Simulation summary

* B2 adsorbed on the Al-terminated RuAl(100) surface: rev-vdW-DF2 nearest surface Al distance from adsorbate B 1.99 Å, nearest surface Ru distance from adsorbate B 2.14 Å, B–B bond length in the adsorbate 1.60 Å